Calculated properties

Calculations on a free-standing 0.42 nm thick (110) film of IrAl [No. 221] (2 monolayers) with PBEsol + non-self-consistent spin-orbit coupling on rescaled r²SCAN geometries yield a N(E_F) of 0.920 states/(eV atom).

Calculations on a free-standing 0.75 nm diameter [111] nanowire of Al [Fm-3m] (19 atoms per repeat) with r²SCAN yield a N(E_F) of 0.275 states/(eV atom).

With PBEsol, we obtain for randomly placed Hf atoms on Si sites in dihafnium silicide [No. 140] (defect-to-lattice-site ratio 6.2:100, corresponding to 19% of the silicon positions) a N(E_F) of 0.61 states/(eV atom).

With RPBE on rescaled r²SCAN geometries, we obtain for a free-standing 0.86 nm diameter [111] nanowire of molybdenum [No. 229] (10 atoms per unit cell) (remark: functionals differ widely on its moments) a N(E_F) of 1.47 states/(eV atom).

Calculations on randomly placed Ta vacancies in tantalum disilicide [No. 180] (defect-to-lattice-site ratio 12.2:100, corresponding to 37% of the tantalum positions) with PBEsol yield a N(E_F) of 0.35 states/(eV atom).

Calculations on a free-standing 0.62 nm thick (100) film of Ag [Fm-3m] (3 atomic layers) with r²SCAN yield a N(E_F) of 0.303 states/(eV atom).

With r²SCAN, we obtain for a free-standing 1.57 nm diameter [110] nanowire of Cu [Fm-3m] (43 atoms per repeat) a N(E_F) of 0.272 states/(eV atom).

With PBEsol, we obtain for randomly placed Al atoms on Nb sites in Al3Nb [I4/mmm] (D022 structure, 3.1 per 100 lattice sites, or 12% of the Nb sites) a N(E_F) of 0.24 states/(eV atom).

With r²SCAN, we obtain for a free-standing 1.78 nm thick (111) film of iridium [No. 225] (8-atomic-layer slab, ordered O adsorption on the top side at a coverage of 7.8 × 10¹⁴ atoms/cm²) a DOS at E_F per conductor atom of 1.04 states/(eV atom).

Calculations on a free-standing 0.45 nm diameter [001] nanowire of Ru2Si [No. 62] (9 atoms/cell, cell formula Ru6Si3) with r²SCAN (remark: partly reconstructed from the ideal cut; magnetic here, unlike the bulk, perhaps spuriously; a lower magnetic state may have been missed) yield a broadened density of states at the Fermi level (E_F in the band gap) of 0.105 states/(eV atom).

With r²SCAN, we obtain for a free-standing 1.26 nm diameter [100] nanowire of tungsten disilicide [No. 139] (30 atoms/cell, cell formula W10Si20) (remark: another spin state competes) a N(E_F) of 0.462 states/(eV atom).

With PBEsol on rescaled r²SCAN geometries, we obtain for a free-standing 0.7 nm thick (110) film of titanium aluminide [No. 123] (5-atomic-layer film, symmetric Al termination, indexed in the four-atom cell setting) (remark: functionals differ widely on its moments) a N(E_F) of 1.14 states/(eV atom).

Calculations on a free-standing 2.38 nm thick (0001) film of osmium [No. 194] (11 monolayers) with PBEsol + non-self-consistent spin-orbit coupling on rescaled r²SCAN geometries yield a N(E_F) of 0.686 states/(eV atom).

With RPBE on rescaled r²SCAN geometries, we obtain for a free-standing 1.84 nm thick (110) film of copper dialuminide [No. 140] (17-atomic-layer slab with two Al-terminated surfaces, each cleaved 1.35 Å above the underlying Al layer, top side carrying an ordered F adlayer of 4.9 × 10¹⁴ atoms/cm²) a DOS at E_F per conductor atom of 0.379 states/(eV atom).

Calculations on randomly placed Si atoms on W sites in tungsten carbide [No. 187] (defect-to-lattice-site ratio 11.8:100, corresponding to 24% of the tungsten positions) with LDA on PBEsol geometries (remark: some light atoms bonded to each other) yield a N(E_F) of 0.24 states/(eV atom).

With PBEsol, we obtain for antisite disorder in Al3Ti [I4/mmm] (D022 structure, long-range order parameter 0.75, where 1 is ordered and 0 random) a N(E_F) of 0.50 states/(eV atom) and an E − E_perfect per atom of 0.104 eV atom⁻¹.

With r²SCAN on PBEsol geometries, we obtain for randomly placed H atoms on C sites in tantalum carbide [No. 225] (defect-to-lattice-site ratio 2.9:100, corresponding to 6% of the carbon positions) a N(E_F) of 0.29 states/(eV atom).

With r²SCAN on PBEsol geometries, we obtain for randomly placed interstitial C atoms in Co [P63/mmc] (3.1 per 100 lattice sites, begun with parallel moments) (remark: this functional tends to overestimate metals' moments) a N(E_F) of 0.76 states/(eV atom).

Calculations on randomly placed interstitial C atoms in titanium disilicide [No. 70] (11.9 defects per 100 lattice sites) with PBEsol (remark: a cell changed shape, which a film might not allow) yield a N(E_F) of 0.34 states/(eV atom).

Calculations on antisite disorder in AuAl [No. 11] (chemical long-range order 0.76 on a scale from 0 for random to 1 for ordered) with PBEsol (remark: the perfect host distorts too; a cell changed shape, which a film might not allow) yield a N(E_F) of 0.24 states/(eV atom) and an E − E_perfect per atom of 0.087 eV atom⁻¹.

Calculations on a free-standing 1.06 nm diameter [010] nanowire of RhSi [Pnma] (20 atoms per repeat, as Rh10Si10) with r²SCAN (remark: partly reconstructed from the ideal cut; another spin state competes) yield a N(E_F) of 0.631 states/(eV atom).

With PBEsol + non-self-consistent spin-orbit coupling on rescaled r²SCAN geometries, we obtain for a free-standing 1.12 nm thick (10-10) film of molybdenum phosphide [No. 187] (asymmetric slab of 8 atomic layers, ordered Cl adlayer (9.7 atoms/nm²) on the P-terminated top surface) a DOS at E_F per conductor atom of 0.540 states/(eV atom).

With PBEsol, we obtain for randomly placed Ni atoms on Si sites in nickel monosilicide [No. 62] (defect-to-lattice-site ratio 3.1:100, corresponding to 6% of the silicon positions) (remark: a cell changed shape, which a film might not allow) a N(E_F) of 0.31 states/(eV atom).

Calculations on randomly placed Cl atoms on Ru sites in ruthenium aluminide [No. 221] (defect-to-lattice-site ratio 2.8:100, corresponding to 6% of the ruthenium positions) with PBEsol yield a N(E_F) of 0.73 states/(eV atom).

With r²SCAN, we obtain for a free-standing 0.98 nm diameter [111] nanowire of cobalt monosilicide [No. 198] (54 atoms/cell, cell formula Co27Si27) (remark: partly reconstructed from the ideal cut; magnetic here, unlike the bulk, perhaps spuriously) a N(E_F) of 0.197 states/(eV atom).

With RPBE on rescaled r²SCAN geometries, we obtain for a free-standing 1.22 nm thick (100) film of PtAl [No. 198] (10 layers of atoms, each face ending in aluminum and platinum, cut 0.92 Å above the Al/Pt layer beneath) a N(E_F) of 0.228 states/(eV atom).

Calculations on a free-standing 0.57 nm diameter [100] nanowire of gold [No. 225] (6 atoms per unit cell) with r²SCAN (remark: partly reconstructed from the ideal cut) yield a N(E_F) of 0.203 states/(eV atom).

Calculations on a free-standing 0.63 nm thick (001) film of iridium monosilicide [No. 62] (atomic layers: 8, termination: Si on Ir (both surfaces), as-cut outer layer spacing: 0.89 Å) with r²SCAN yield a N(E_F) of 0.349 states/(eV atom).

With PBEsol on rescaled r²SCAN geometries, we obtain for a free-standing 1.65 nm diameter [100] nanowire of MoSi2 [I4/mmm] (51 atoms per repeat, as Mo17Si34) (remark: functionals differ widely on its moments; its moments gain little, and may vanish with more k-points) a N(E_F) of 0.429 states/(eV atom).

With r²SCAN on PBEsol geometries, we obtain for randomly placed H atoms on C sites in titanium carbide [No. 225] (defect-to-lattice-site ratio 2.9:100, corresponding to 6% of the carbon positions) a N(E_F) of 0.18 states/(eV atom).

With PBEsol + non-self-consistent spin-orbit coupling on rescaled r²SCAN geometries, we obtain for a free-standing 0.47 nm diameter [111] nanowire of W [Im-3m] (3 atoms per repeat) (remark: functionals differ widely on its moments) a N(E_F) of 1.95 states/(eV atom).

With r²SCAN on PBEsol geometries, we obtain for randomly placed Al vacancies in purple plague [No. 225] (defect-to-lattice-site ratio 5.8:100, corresponding to 9% of the aluminum positions) a N(E_F) of 0.32 states/(eV atom).